Within r²SCAN, O3Sr5 (space group I4/mmm) is found to have a total magnetic moment per atom of 0.00 μ_B/atom.
Within r²SCAN, the (011) surface of Ni2CrS4 (space group Imma) is found to have a surface energy γ of 1.02 J m-2.
MoO6PdRu (space group Pc) was studied in r²SCAN, where its site magnetic moment (max.) equals 0.81 Bohr magnetons, its net magnetization equals 0.02 T and its absolute value of the spin polarization at E_F equals 24 %.
Mn2F3 (space group F-43m) was studied in HSE, where its total magnetic moment per atom equals 0.00 μ_B/atom.